We ran r2SCAN meta-GGA on GaAs (space group F-43m) (in tension along [211], other stresses relaxed) and found that its distance between the Ga-As neighbours that the load stretches most (at 0% tensile strain) is 2.455 Å, its distance between the Ga-As neighbours that the load stretches most (at 1% tensile strain) is 2.467 Å, its distance between the Ga-As neighbours that the load stretches most (at 2.5% tensile strain) is 2.485 Å, its distance between the Ga-As neighbours that the load stretches most (at 5% tensile strain) is 2.520 Å, its distance between the Ga-As neighbours that the load stretches most (at 7.5% tensile strain) is 2.558 Å and its distance between the Ga-As neighbours that the load stretches most (at 10% tensile strain) is 2.606 Å.